Computed values

Q: What does the Wannier-Mott model (on r2SCAN's masses and permittivity) give for AlSeBr (space group R3m)?
A: The exciton binding energy in the hydrogenic Wannier model is 0.152 eV and the Wannier-Mott exciton radius is 11.5 Å.